First-principles data

Calculations on a near-interface O vacancy with added NH, for a-HfO2 on a-In2O3 (2.4 Å into the amorphous In2O3 from interface 1) with r²SCAN (remark: one site in one model; the passivant doesn't stay bonded at the defect; the defect moves or rebonds away from this site; this method missed its lab check) yield a length of the O-H bond, charge +6 of 0.980 Å, an oxygen–hydrogen harmonic stretching wavenumber, charge state +6 of 3465 cm⁻¹, an O-H stretching-mode wavenumber including anharmonicity, charge state +6 of 3216 cm⁻¹, a harmonic vibrational frequency of the O-D stretch, charge +6 of 2522 cm⁻¹ and an anharmonic fundamental O–²H stretch wavenumber, charge state +6 of 2391 cm⁻¹.